Simulation summary

otherwise H-covered diamond(001)-2×1, reaction H2O(g) → OH* + H* (dissociative adsorption) at the two atoms of one dimer (bare C and bare C), 1.01 nm² cell by r2SCAN+rVV10 => O–C distance for the bond formed in the reaction, in the product 1.42 Å, H–C distance for the bond formed in the reaction, in the product 1.10 Å